- ordered AuPSe₁.₅S₀.₅ [P1, triclinic]: LDA (remark: doubtful: it includes the strain energy of another functional's geometry) energy of mixing ΔE_mix (reference states: AuPS₂ and AuPSe₂, both in space group Cm) 11.45 meV per atom